DFT results

- P diffusion into the W(110) surface, 1.8 P atoms/nm² coverage, out of the favoured surface site into the favoured site 2.15 to 4.3 Å below the surface: rev-vdW-DF2 + harmonic transition-state theory (remark: not checked against measurements; the saddle leads to a state with a displaced host atom) log10 k (k in s⁻¹) at 200 °C -78.4, log10 k (k in s⁻¹) at 300 °C -62.6, log10 k (k in s⁻¹) at 400 °C -51.5
- tetragonal (P42/nmc) ZrO2 with Ba on 3.12% of the cation sites and Ta on 6.25% of the cation sites, stress-free, one quasi-random Zr29Ta2BaO64 cell: r²SCAN (remark: the same calculation in r2SCAN+rVV10 missed its lab check; the tetragonal cell has distorted in this method) relative energy (polar Pca2_1 phase = 0) 21.3 meV per formula unit
- reaction Ni(iPr-dad)2* → Ni(CH3CH(CH3)NCHCHNC(CH3)CH3)(iPr-dad)* + H* on Ni/Si-terminated NiSi(111) precovered with 3.9 Cl per nm², 1.54 nm² cell, iPr-dad: 1,4-diisopropyl-1,4-diazabutadiene: RPBE//rev-vdW-DF2 (remark: includes a transfer of charge that depends on the cell, and is probably overstated; the layer rearranges into a higher form than its reference, and a lower one may exist; the search may have missed a lower arrangement of the layer; the reactant is unbound in this method, so this means little) activation barrier relative to the adsorbed reactant 1.39 eV
- dissociation of adsorbed cyclo[CH(SiCl₂)CHCHCHCH] into adsorbed Cp and adsorbed SiCl₂ on Mo/Si-terminated tetragonal MoSi₂(110): rev-vdW-DF2 (remark: this method missed its lab check) activation barrier relative to the adsorbed reactant 1.17 eV
- Cu (Fm-3m), solute Pd on the (111) surface, unreconstructed, with the A step (close-packed, with a square microfacet), on the vicinal (557) surface with terraces 12.4 Å wide, one Pd per 7.6 Å of step, with Pd as an adatom on the terrace, in an hcp hollow: GGA-PBEsol (remark: not checked against measurements; on a coarse k-mesh) relative energy ΔE with respect to the preferred terrace adatom site 0.07 eV
- ligand-exchange pathway from PtF₆ + SiH₂Cl₂ to PtClF₅ + SiH₂ClF in the gas phase: ωB97X-D3(BJ) reaction entropy change ΔS at 298 K and a pressure of 1 bar 22.1 J/(mol K), zero-point energy correction to the reaction enthalpy -0.8 kJ mol⁻¹
- Ge-centred dangling bond with Si₂Ge back-bonds near the SiO₂/Si₀.₅Ge₀.₅(001) interface with Si₀.₅Ge₀.₅ at its own relaxed lattice constant, 0.9 Å into the Si0.5Ge0.5 from interface 1, total charge -1, reaction: Ge-H + H in a bond of the channel → bare Ge + H2: r2SCAN + harmonic transition-state theory (remark: one path at one site in one model; the bonds that change differ from those named; only H's modes are counted; no tunnelling; the same calculation in HSE06 missed its lab check) deuterium kinetic isotope effect (kH/kD) on the forward rate constant at 125 °C 1.6, deuterium kinetic isotope effect (kH/kD) on the forward rate constant at 400 °C 1.4, kinetic isotope effect on the reverse rate constant, kH/kD, at 125 °C 2.1, kinetic isotope effect on the reverse rate constant, kH/kD, at 400 °C 1.9
- bare Re(0001) substrate, ordered monolayer of the thiol C18H38S (R-SH → RS* + ½ H2, R = octadecyl): rev-vdW-DF2 (remark: not checked against measurements; a small difference, which magnifies errors) ΔE_rxn per additional molecule for a coverage change from 3.81 to 4.36 nm⁻² (exothermic if negative) -3.6 eV, ΔE_rxn per additional molecule for a coverage change from 4.36 to 5.08 nm⁻² (exothermic if negative) -1.7 eV